r²SCAN+rVV10 gives P4/nmm PbBrF(001) on P4/nmm PrOBr(001) a work of separation per unit area of 0.420 J/m2, a d_min (film–substrate) of 3.50 Å and a potential step due to the interface dipole of -0.0892 eV.